| Crystal | Space group | System | Theory | Remark | Result |
|---|---|---|---|---|---|
| half-Heusler YNiBi | - | at 300 K | r²SCAN | - | third- to second-order force ratio F3/F2 in percent at classical thermal displacements 15; percentage share of four-phonon interactions in the scattering of heat-conducting phonons 6; percent of lattice heat conduction due to interband phonon tunneling 1 |
| half-Heusler HfCoSb | F-43m | - | r²SCAN | - | maximum longitudinal piezoelectric modulus e 0.37 C m⁻²; maximum d33 over all directions 2.3 pC/N; highest piezoelectric d constant for shear deformation 4.0 pC/N; hydrostatic charge coefficient dh (absolute value) 0.0 pC/N; maximum g33 over all directions 10.7 mV m/N; (k_t²)_max 0.2 % |
| NdScGe | I4/mmm | - | r²SCAN | without LO-TO splitting | maximum zone-center phonon frequency (no LO-TO splitting) 250 1/cm |
| CuHg2GaTe4 | I-42m | - | r²SCAN+rVV10 | may be too low, without LO-TO splitting | high-frequency edge of the phonon DOS 202 1/cm |